Calculated properties

PBE gives Ge incorporated on the Si sublattice in LaAlSi (space group I4₁md, #109) (1 in every 10 substituted) (remark: doubtful: it includes the strain energy of another functional's geometry) a substitutional energy of -0.1 eV.

PBE predicts that Pd incorporated on the Rh sublattice in Li₂RhGa (space group F4̄3m, #216) (1 in every 8 substituted) (remark: doubtful: it includes the strain energy of another functional's geometry) has a substitutional energy of -0.3 eV.

PET-OMat-S (machine-learned potential) gives V substituting for W in NbWSe4 (space group P-6m2) (1 in 4) (remark: doubtful: it includes the strain energy of another functional's geometry) a substitutional energy of -0.6 eV.

r2SCAN gives Si incorporated on the Al sublattice in CoCuAl₂ (space group P4/mmm, #123) (1 in every 16 substituted) (remark: doubtful: it includes the strain energy of another functional's geometry) a substitutional energy of -0.2 eV.

LDA gives Hf incorporated on the Zr sublattice in Zr₂Si (space group I4/mcm, #140) (1 in every 16 substituted) (remark: doubtful: it includes the strain energy of another functional's geometry) a substitutional energy of 0.1 eV.

PET-OMat-S+D3(BJ) (machine-learned potential) predicts that Ge incorporated on the Ga sublattice (site 3 of 4) in Ga₆As₅Sb (space group R3, #146) (1 in every 12 substituted) has a substitutional energy of 1.1 eV.

PET-OMAD-S (machine-learned potential) predicts that S incorporated on the N sublattice in HfZrCN (space group P3m1, #156) (1 in every 9 substituted) has a substitutional energy of 1.4 eV.

r2SCAN+rVV10 predicts that Cl incorporated on the C sublattice in Hf₂TiCN₂ (space group P3m1, #156) (1 in every 4 substituted) (remark: doubtful: it includes the strain energy of another functional's geometry) has a substitutional energy of 2.2 eV.

PBE gives V substituting for W in NaNbWO6 (space group R3) (1 in 4) a substitutional energy of 1.8 eV.

PBE gives Sn incorporated on the In sublattice in In₄Sb₃As (space group P4̄3m, #215) (1 in every 16 substituted) (remark: doubtful) a substitutional energy of 0.4 eV.

SevenNet-0 (machine-learned potential) predicts that N incorporated on the O sublattice in tetragonal ZrO₂ (1 in every 16 substituted) (remark: doubtful: the cells may differ in a second way, such as a distortion that only some of them made, so their differences needn't come from the stated change) has a substitutional energy of 5.0 eV.

PW91 predicts that In substituting for Al in AlN (space group Fm-3m) (1 in 27) (remark: doubtful: it includes the strain energy of another functional's geometry) has a substitutional energy of 5.2 eV.

PET-OMat-S (machine-learned potential) predicts that In incorporated on the Zn sublattice (site 5 of 6) in CdZn₃O₄ (space group Cm, #8) (1 in every 12 substituted) has a substitutional energy of 0.3 eV.

LDA predicts that Zr substituting for Hf in HfNbCN (space group R3m) (1 in 7) has a substitutional energy of 0.2 eV.

PBE predicts that Al incorporated on the Sn sublattice in SnSi₂O₆ (space group C2, #5) (1 in every 4 substituted) has a substitutional energy of -2.2 eV.

PET-OMat-S (machine-learned potential) gives In substituting for Sn in SnSiGe2 (space group R3m) (1 in 7) a substitutional energy of 0.3 eV.

PET-OMat-S (machine-learned potential) predicts that Ge incorporated on the Al sublattice (next to 6 Al and 6 Ta) in Ti₃Ta₃Al₂C₄ (space group P3m1, #156) (1 in every 8 substituted) has a substitutional energy of 0.1 eV.

PBE predicts that Zr incorporated on the Hf sublattice in HfNb₃C₄ (space group R3̄m, #166) (1 in every 4 substituted) has a substitutional energy of 0.2 eV.

MACE-MPA-0 (machine-learned potential) gives Li incorporated on the Mg sublattice (site 2 of 2) in Mg₄ZrN₄ (space group P4̄3m, #215) (1 in every 16 substituted) a substitutional energy of -0.9 eV.

revPBE+D3(BJ) gives Se substituting for Te in NiAs-type MgTe (space group P63/mmc) (1 in 24) (remark: doubtful: it includes the strain energy of another functional's geometry) a substitutional energy of -0.8 eV.

PBE gives P incorporated on the C sublattice (site 1 of 6) in TaSiC₂ (space group P3m1, #156) (1 in every 24 substituted) a substitutional energy of 0.4 eV.

MACE-MPA-0 (machine-learned potential) gives Al incorporated on the Si sublattice in Ge₃Si₃N₈ (space group R3, #146) (1 in every 6 substituted) a substitutional energy of 0.2 eV.

r2SCAN predicts that Ga substituting for Hg in wurtzite HgS (space group P63mc) (1 in 18) (remark: doubtful: it includes the strain energy of another functional's geometry) has a substitutional energy of -0.9 eV.

PBE+D4 predicts that N substituting for O (next to 2 Ga) in InGaO3 (space group R32) (1 in 24) (remark: doubtful: it includes the strain energy of another functional's geometry) has a substitutional energy of 4.6 eV.

SevenNet-0+D3(BJ) (machine-learned potential) gives Si substituting for N in wurtzite GaN (space group P63mc) (1 in 18) a substitutional energy of 6.7 eV.

SevenNet-l3i5 (machine-learned potential) gives Cl substituting for O (next to 2 Ir and 1 Ru) in RuIrO4 (space group Cmmm) (under -1.5% of biaxial strain in the (100) plane ({110} on the underlying tetragonal axes), 1 in 16) a substitutional energy of 1.8 eV.

PBE+D3(BJ) gives P incorporated on the As sublattice (site 1 of 2) in Ga₂Al₂As₃Sb (space group C2, #5) (1 in every 12 substituted) (remark: doubtful: it includes the strain energy of another functional's geometry) a substitutional energy of -0.2 eV.

PBEsol gives Ag substituting for Mg (16-fold site) in Mg16ScAl12 (space group I-43m) (1 in 16) (remark: doubtful) a substitutional energy of 0.0 eV.

SevenNet-l3i5 (machine-learned potential) predicts that Si incorporated on the Sb sublattice (next to 1 Ga and 3 In) in InGa₃AlSb₅ (space group Cm, #8) (1 in every 15 substituted) has a substitutional energy of 0.5 eV.

LDA gives Ge incorporated on the Al sublattice (site 1 of 5) in Al₅As₄Sb (space group R3m, #160) (1 in every 20 substituted) (remark: doubtful: it includes the strain energy of another functional's geometry) a substitutional energy of 1.6 eV.

LAK predicts that Fe incorporated on the Mn sublattice in KLiMnO₂ (space group C2/m, #12) (1 in every 6 substituted) (remark: doubtful: it includes the strain energy of another functional's geometry) has a substitutional energy of 1.3 eV.

PBE gives Si incorporated on the Al sublattice (site 2 of 3) in Be₂Al₃GaO₈ (space group Pm, #6) (1 in every 9 substituted) a substitutional energy of 2.6 eV.